Calculated properties

- ordered BaMg₁.₅Zn₀.₅ in R3̄m, rhombohedral, In substituting for Mg (In_Mg), 1 in 12: HSE06 near-Fermi-level density of states (DOS, window half-width ≈ 0.4 eV) 0.752 states/eV per atom
- CaV₂O₆ (calcium metavanadate) in C2/m, monoclinic, Te substituting for vanadium (Te_V), 25% Te: PBEsol a-axis lattice constant 10.12 Å, lattice constant b 3.717 Å, c-axis lattice parameter 7.251 Å, doped-site bond distance d_avg, averaged over the 5 nearest neighbours 1.987 Å
- Be₁₂Mo in I4/mmm, tetragonal, neutral Be-on-Mo antisite (Be_Mo), 52-atom cell: r2SCAN average nearest-neighbor outward relaxation at the defect site 0.022 Å, displacement d_max of the most displaced host atom 0.044 Å
- As₂CuGa₃Se₂ in P4̄m2, tetragonal, Co substituting for Cu (Co_Cu), 1 in 4: PBEsol a-axis lattice constant 3.982 Å, c-axis lattice parameter 11.16 Å, doped-site bond distance d_avg, averaged over the 4 nearest neighbours 2.339 Å, volume change per atom 0.019 %
- Co₈Sc₃Zr in R3m, rhombohedral, neutral Sc vacancy (V_Sc) (next to 12 Co, 3 Sc and 1 Zr), 36-atom cell: HSE06 (remark: doubtful: the cells may be in different spin or electronic states, so their differences needn't come from the stated change) near-Fermi-level density of states (DOS, window half-width ≈ 0.4 eV) 0.362 states/eV per atom
- HfZrCoSi2 in I-4m2: PBEsol (remark: doubtful: it relaxed to a cell whose proportions differ from the given one's by over 8%) near-Fermi-level density of states (DOS, window half-width ≈ 0.4 eV) 0.810 states/eV per atom, spin polarization near the Fermi level 12.89 %, Voigt–Reuss–Hill shear modulus 38.55 GPa, Hill Young's modulus EH 106.5 GPa, largest atomic spin magnetic moment 0.728 μ_B, ν_VRH 0.381
- ζ-FeZn₁₃: r2SCAN near-Fermi-level density of states (DOS, window half-width ≈ 0.4 eV) 0.269 states/eV per atom
- MnPd₁₀ in C2/m, monoclinic: GAM magnetization M 0.65 μB per atom
- Si₆VW₂ in C222, orthorhombic, (001) surface, 19.3 Å film: r2SCAN calculated bandgap energy 0.00 eV
- K4NaAt5 in R-3m, neutral At vacancy (site 2 of 3), 30-atom cell, from the pure elements: r2SCAN formation enthalpy 3.83 eV
- Hf6CuZn5 in C2/m, neutral Hf vacancy (next to 1 Cu and 7 Zn), 24-atom cell, from the pure elements: PBEsol formation enthalpy 1.71 eV
- C₃NS₄Y₈ in R3̄m, rhombohedral, Cl substituting for S (Cl_S) (site 2 of 2), 1 in 8: HISS near-Fermi-level density of states (DOS, window half-width ≈ 0.4 eV) 0.157 states/eV per atom
- CrInO₃ in Pnma, orthorhombic, (100) surface, 10.7 Å film: r2SCAN (remark: not the ground state) electron affinity χ 4.45 eV
- CsGaSe2 in C2, neutral Cs vacancy, 32-atom cell: AM05 (remark: doubtful: the moment doesn't fit the electron count, so bands are partly filled on this k-mesh) total magnetization of the cell 0.868 μ_B, largest atomic spin magnetic moment 0.107 μ_B
- BaBi2Al2O7 in R32: HSE06 formation enthalpy -2.29 eV per atom
- ZrTi6Ge4 in R-3m, (0001) surface, 14.0 Å film: r2SCAN near-Fermi-level density of states (DOS, window half-width ≈ 0.2 eV) 1.046 states/eV per atom